Computed values

At the r²SCAN level, an O atom (bonded to 1 In, 1 Ga and 1 Zn; 2.89 Å from the defect) at an O vacancy holding two H (charge 0; as two H on metals; the missing O was bonded to 2 Ga and 2 Zn; nearest metals Ga at 1.8 Å, Zn at 2.1 Å, Ga at 2.7 Å, Zn at 2.7 Å and Zn at 3.6 Å) in amorphous InGaZnO4 of low density (5.24 g/cm³) (remark: not checked against measurements; a learned potential made the glass; includes a lasting rearrangement of the glass; with the core hole its sign may differ) shows an initial-state O 1s binding-energy shift (relative to its element's mean in the defect-free film) of -0.43 eV and an initial-state O 1s binding-energy shift (relative to the same atom without the defect) of -0.14 eV.